{"formula": "TaNbMoWAs8", "sg": "#8", "xc": "SCAN", "remark": "doubtful: it includes the strain energy of another functional's geometry", "mixing enthalpy with respect to Cm TaNbW2As8 and Cm TaNbMo2As8 [meV/atom]": -0.824}